First-principles data

rutile SnO2, neutral fluorine interstitial defect, 24-atom cell, O-rich / WC (remark: doubtful: it includes the strain energy of another functional's geometry) / energy of formation 1.2 eV
D019 GaFe3 (0001), 4.1 Å film / PW91 / workfunction 4.7 eV